DFT results

r2SCAN+rVV10 gives In8SbAs7 (F-43m) a magnetic moment per atom of 0.00 Bohr magnetons per atom.